bulk solid phase of ZrF4 [C2/c], etch reaction ZrF4(s) + Hacnac(g) → ZrF3(acnac)(g) + HF(g) (acnac = 4-iminopent-2-en-2-olate) / HSE06-D3(BJ)//r²SCAN+rVV10 (remark: only r2SCAN+rVV10 has a lab check's verdict) / overall reaction energy per atom removed: 2.12 eV
3-atom Ru cluster on bare C54-TiSi2(001), lowest form found, including any reaction with the surface / r²SCAN+rVV10 (remark: may include a change of the surface itself; it reacts with the surface, and a lower structure may well be missing; the thin slab distorts; the surface is metastable, as it has a lower form) / net Bader charge on the cluster: -4.08 e / adhesion energy against the free cluster frozen in this shape (positive if bound): 21.01 eV
a bilayer of HfSSe (S-Hf-Se from the bottom) on ZrS2 sliding from AbC AcB to AbC BaC stacking, sites lettered from the bottom, anions in capitals, strained to a common lattice / optB86b-vdW (remark: not checked against measurements; sensitive to the choice of valence shells) / interlayer binding energy (in AbC AcB stacking): 20.69 meV/Å² / sliding barrier (out of AbC AcB stacking): 12.46 meV per unit cell / sliding barrier per area (out of AbC AcB stacking): 1.073 meV/Å² / sliding barrier (out of AbC BaC stacking): 11.20 meV per unit cell / peak interlayer shear stress (out of AbC AcB stacking): 251 MPa
polar orthorhombic (Pca21) ZrO2 with V on 6.25% of the cation sites and N on 3.12% of the anion sites, stress-free, one quasi-random Zr30V2O62N2 cell / DFT-HSE06 (remark: not checked against measurements) / Hill bulk modulus: 184 GPa / Hill shear modulus: 95 GPa
NZr [Fm-3m, no. 225], suspended (100)-oriented film, 2.29 nm in thickness,, 10 atomic layers, 300 K, current along [001] / PBEsol on rescaled r²SCAN geometries (remark: not checked against measurements) / ballistic conductance per width: 29.1 G₀/nm / ballistic conductance per cross-sectional area: 0.991 ×10¹⁵ S/m² / ratio to the bulk's ballistic conductance per area: 0.937 / ratio to the bulk's conductivity (at the same constant relaxation time): 0.843
GaInO4Zn [R3m, no. 160], point defect Na_In, ordered model, neutral / DFT-r2SCAN / on-site force constant of Na (softest direction): 3.1 eV/Å² / on-site force constant of Na (intermediate direction): 8.0 eV/Å² / on-site force constant of Na (stiffest direction): 8.9 eV/Å²
otherwise clean GaN(10-10) slab with a single In atom in the nearest like top site that has no bond to the site, reaction NH3(g) + CH3* → NH2* + CH4(g) (exchange with a surface group; the molecule's H atom bonds to the surface group's C atom, and the rest of the molecule stays on the surface) at a surface Ga atom, a neighbouring N bears H, 1.32 nm² cell / r²SCAN+rVV10 (remark: the saddle may be that of another motion) / zero-point correction to the activation barrier (from the adsorbed state): -0.06 eV / zero-point correction to the transition-state energy (relative to the separated reactants): 0.07 eV
amorphous Ga-Zn-O with Ga:Zn = 1:5, Zn atom (bonded to 4 O at 1.92 to 2.08 Å) (the higher in coupling of 2 such), defect-free, quenched sample 6 / HSE06 on r²SCAN geometries (remark: such values missed their lab check; a learned potential made the glass) / quadrupole coupling C_Q of ⁶⁷Zn: 23.4 MHz
single Co adatom on Ru(0001) covered by one pseudomorphic Cu layer / transition-state theory on PBEsol with r²SCAN+rVV10's prefactor (remark: not checked against measurements; the adatom is metastable, as it's lower once it enters or rearranges the surface; functionals disagree on its spin; the added element's arrangement is assumed; the prefactor is assumed, and may be tenfold off) / rate per path of exchange with a surface atom (25 °C): 3.7e+10 s⁻¹ / rate per path of exchange with a surface atom (100 °C): 8.6e+10 s⁻¹
isolated slab with 6 metal-atom layers built from bulk P21/c HfO2 in the (111) orientation, bare, doped with 2 N for O and 1 O vacancy per 49 Å² cell, dopants in the middle layers / PBEsol on r²SCAN+rVV10 geometries (remark: not checked against measurements) / solution energy (taking up NH3 and giving off H2O): 3.012 eV per N / magnitude of the change on doping in the vacuum-level step: 0.02 eV
(101) surface of α-cristobalite SiO2 with a single-silanol density of 4.9 nm⁻², O atom (in C2H6ClO3Si; bonded to O and C; accepting an H bond from O) of the adsorbed product of the step O-SiMe2Cl* + O3 → O-SiMeCl(OOOMe)* (earlier: SiMe2Cl2 binds at O-H and loses Cl as HCl), coverage 0.61 per nm² / r²SCAN ΔSCF on r²SCAN+rVV10 geometries (remark: its lab check passed, but had no case like this; the product may have lower forms; less sure, as electrons probably drifted into a level that the hole pulls down) / core-level O 1s binding energy (from the vacuum level of the adsorbate-free surface, calibrated to one measured line): 540.01 eV / core-level O 1s binding-energy shift (relative to the substrate's own line): 2.03 eV / final-state (screening) part of the O 1s shift (relative to the substrate's own line): -0.31 eV
TiC [Fm-3m], I trapped at a vacancy of Ti, I next to 6 C, including the vacancy's formation, I taken from HI with release of H2, removed Ti referred to the pure element / PBEsol on rescaled r²SCAN geometries (remark: not checked against measurements) / solution energy (without zero-point energy): 9.48 eV / solution energy (with zero-point energy from r2SCAN): 9.50 eV
α-CaF2, (O_F–v_F) defect complex, in its lowest form at each charge / DFT-HSE06 (remark: not checked against measurements) / relaxation volume (charge -1, Fermi level at the valence band top): 6.4 Å³ / relaxation volume (charge -1, Fermi level at the conduction band bottom): -5.8 Å³
amorphous In-Ga-O with In:Ga = 3:1, O atom (bonded to 3 In; 4.00 Å from the defect) at interstitial H (charge +1; as a hydroxyl; nearest metals Ga at 2.4 Å, In at 2.6 Å, In at 2.7 Å, In at 2.8 Å and In at 3.1 Å) / DFT-r2SCAN (remark: not checked against measurements; a learned potential made the glass; without the cell's charged background, about 0.2 eV higher per unit of positive charge; with the core hole its sign may differ) / initial-state O 1s binding-energy shift (relative to its element's mean in the defect-free film): -0.43 eV / initial-state O 1s binding-energy shift (relative to the same atom without the defect): 0.03 eV
V_O filled by one H in amorphous In-Nb-O, In:Nb = 5:1, mean over sites / DD-PBE0 (remark: a learned potential made the glass; not checked against measurements; leaves out levels buried in the valence band, so may be too shallow; some of its traps are shallow in r2SCAN, and may ionise in a larger cell) / filled Kohn-Sham defect level relative to the conduction band minimum (charge -1): -1.48 eV
AsGa, point defect Ir_Ga, charge +1, spin 1/2, about C3v symmetry, nucleus: Ga with 4 As at 2.45 to 2.46 Å, 7.97 Å from the atom with the most spin, mean of 3 alike / DFT-HSE06 (remark: sensitive to the k-mesh; rough, as it's sensitive to the k-mesh; the isotropic part lacks core polarization) / isotropic ⁶⁹Ga hyperfine coupling a: 21.8 MHz / axial ⁶⁹Ga hyperfine coupling b (A∥ = a + 2b): 1.18 MHz
a-CaMgSi2O6, reaction Ca-O + NH3 → Ca-NH2 + H-O of one molecule with one Ca-O bond, at one 2.41 Å bond picked as typical, with the attacked Ca bonded to 7 O, and the leaving O to 1 Si and 3 Ca at angles of 98°, 101° and 161° to the bond / PBE0-D3(BJ) on r²SCAN+rVV10 geometries (remark: barely checked against measurements; a learned potential made the glass; other bonds change too; probably about 0.2 eV too low, to judge by coupled cluster on molecules; the search is unsure in glasses with a metal; the attacked bond doesn't fully break; includes a lasting rearrangement of the glass) / transition-state energy (relative to the free gas and the empty glass): 1.44 eV
amorphous Ga-Zn-O with Ga:Zn = 5:1, Ga atom (bonded to 4 O; 3.73 Å from the defect) at an O vacancy (charge 0; the missing O was bonded to 3 Ga; nearest metals Ga at 1.6 Å, Ga at 1.6 Å, Ga at 2.9 Å, Zn at 3.7 Å and Ga at 3.7 Å) / DFT-r2SCAN (remark: not checked against measurements; a learned potential made the glass; with the core hole its sign may differ) / initial-state Ga 1s binding-energy shift (relative to its element's mean in the defect-free film): -0.31 eV / initial-state Ga 1s binding-energy shift (relative to the same atom without the defect): -0.34 eV
N3Nb4 [I4/mmm, no. 139], point defect Mo_i / RPBE on r²SCAN geometries (remark: not checked against measurements) / solution energy (against bulk Mo): 6.85 eV
zinc blende ZnO with Li on 4.17% of the cation sites and compensating vacancies on 2.08% of the O sites, stress-free, one quasi-random Zn46Li2O47 cell / DFT-PBEsol (remark: not checked against measurements) / lattice constant a: 4.552 Å
CdSe [P63mc], wurtzite structure, in shear on (0001) along [1-100], other stresses relaxed / DFT-PBEsol / true shear stress (at 21% shear strain): 2.07 GPa / true shear stress (at 24.5% shear strain): 2.13 GPa / true shear stress (at 28% shear strain): 2.09 GPa / true shear stress (at 31.5% shear strain): 1.94 GPa
the gas-phase addition RuO4 + HF → RuO3(OH)F / CCSD(T)//ωB97X-D3(BJ) (remark: not checked against measurements; its basis overbinds saddles with such heavy atoms, so the barrier is probably too low) / activation enthalpy at 298 K (from separated reactants, singlet path): 106.0 kJ/mol
elementary step CCHCHCC* + * → CHCC* + CHC* on Si-terminated Mo5Si3(110) / rev-vdW-DF2 (remark: not checked against measurements) / reaction energy (each species adsorbed separately): 0.65 eV
Co [Fm-3m, no. 225], N-O interstitial pair, 108-site supercell / DFT-r2SCAN (remark: not checked against measurements; r2SCAN overstates cobalt's moment) / binding energy (of the most stable configuration found, positive if they attract): 0.165 eV
monoclinic O2Zr, (Ta_Zr–Y_Zr) defect complex, charge 0, atom: Ta with 7 O at 1.91 to 2.22 Å, part of the defect / PBEsol ΔSCF on r²SCAN geometries (remark: such values missed their lab check, which had only other elements; the frozen core may make Ta's shifts 10 to 20% too large) / core-level Ta 4f binding-energy shift (relative to Ta on Zr's site at charge +1): -0.24 eV
an O vacancy near the interface of Hf0.5Zr0.5O2/SiO2 on Si(001), 0.9 Å into the amorphous Hf0.5Zr0.5O2 from interface 3, the second interface of SiO2 with Hf0.5Zr0.5O2, at a site bonded to 1 Si + 2 Zr / DFT-r2SCAN (remark: one site in one model; one charge is only metastable; the same calculation in HSE06 missed its lab check) / transition level above valence band of Si (+1/0): -0.57 eV
single oxygen vacancy with an added NH unit near the amorphous SiO2/amorphous InGaZnO4 heterointerface, 0.7 Å into the amorphous InGaZnO4 from interface 2 / DFT-r2SCAN (remark: one site in one model; the passivant doesn't stay bonded at the defect; not checked against measurements) / binding energy (positive if bound) relative to a free NH radical (charge +1 before and after): 5.32 eV
decomposition of SiH3Cl* to SiH2Cl* + H* over silicon-terminated tetragonal MoSi2(112) with preadsorbed iodine (5.6 atoms/nm²), 1.24 nm² cell / rev-vdW-DF2 (remark: not checked against measurements; the surface itself rearranges; the layer rearranges into a higher form than its reference, and a lower one may exist; an adsorbed state may be short-lived; the search may have missed a lower arrangement of the layer) / reaction energy (each species adsorbed separately): 0.06 eV
vapor-phase conversion of In(CH3)3 and SiCl(CH3)3 into In(CH3)2Cl and Si(CH3)4 by exchange of ligands / ωB97M-V//ωB97X-D3(BJ) (remark: not checked against measurements) / activation enthalpy at 298 K (from separated reactants, singlet path): 120.3 kJ/mol
one-layer MoS2 bearing 2.9 added F atoms per nm², recoil ejection of S2MoF3 from the surface, kick along the outward normal to the group S2MoF3 as a whole, which has 2 S-Mo bonds to the surface and whose S lies 3.93 Å below the highest atom, 1.40 nm² cell at 0 K / DFT-r2SCAN (remark: not checked against measurements) / frozen-atom removal energy (to take neutral S2MoF3 far away with every atom frozen): 3.04 eV
bilayer of H-WSeTe (Te-W-Se from the bottom) on H-WSeTe (Se-W-Te from the bottom) in AbA BaB stacking, sites lettered from the bottom, anions in capitals / rev-vdW-DF2 (remark: not checked against measurements; sensitive to the choice of valence shells) / interlayer spacing between the facing atomic planes: 3.452 Å
RuTi [Pm-3m], Y migration by the vacancy mechanism, starting from Y on Ru's site and a vacancy of Ru, whose lowest pair has Y moved to Ti's site / DFT-r2SCAN (remark: a structure wasn't relaxed in its final electronic state) / Bader charge of Y (in the lowest state): 1.41 e / magnetic moment of Y (in the lowest state): 0.07 μB / relaxation volume (in the lowest state): 9.7 Å³ / shortest Y-Ru distance (in the lowest state): 2.71 Å / shortest Y-Ti distance (in the lowest state): 2.94 Å